Q: What does HSE06 give for interstitial H in monoclinic HfO2 (P21/c) (net spin 1 μB at charge 0 and 0 μB at charge -1) (remark: one charge is never the lowest (negative U); such values missed their lab check)?
A: The Franck–Condon shift dFC in charge state 0, from the geometry of charge state -1 is 1.64 eV, the Huang–Rhys factor in charge state 0, starting from the geometry of charge state -1 is 49, the energy of the effective phonon mode at charge 0, 1D configuration coordinate for the 0/-1 transition is 30 meV, the Franck–Condon shift dFC in charge state -1, from the geometry of charge state 0 is 2.01 eV, the Huang–Rhys factor in charge state -1, starting from the geometry of charge state 0 is 48 and the energy of the effective phonon mode at charge -1, 1D configuration coordinate for the 0/-1 transition is 39 meV.